DFT-LDA run on TiCo (#187) finished: average DOS within approximately ±0.2 eV of the Fermi level = 1.320 states/eV per atom, average Fermi velocity = 2.263 10⁵ m/s
GGA-PBE run on Fe2CoIn (#123) finished: c12 = 149.8 GPa, c13 = 109.6 GPa, c33 = 212.1 GPa, c44 = 80.69 GPa, highest spin moment of any atom = 2.567 μ_B, Poisson's ratio from the Hill-averaged bulk and shear moduli = 0.329
SevenNet-0 (machine-learned potential) run on TlHg3O2 (#51) (remark: doubtful: it includes the strain energy of another functional's geometry) finished: formation energy = -0.08 eV/atom
PET-OMat-S (machine-learned potential) run on Pt3NiGeSi3 (Pm) finished: bulk modulus B_0 = 159 GPa
PBE+D3(BJ) run on ordered W0.25Mo0.75S2 (#44), biaxial ε_∥ = +1.5%, (010) plane finished: computed band gap = 0.74 eV
HSE06@PBE run on ordered WS0.5Se0.5Te (#156), (0001) plane strained biaxially by +3%, remaining dimensions unchanged finished: computed band gap = 0.59 eV
r2SCAN meta-GGA run on ordered Ta0.2Nb0.8N (#38) finished: average DOS within approximately ±0.2 eV of the Fermi level = 0.073 states/eV per atom
GGA-PBE run on YScPb (#139), biaxial ε_∥ = -0.75%, (001) plane finished: volume = 27.2 Å3/atom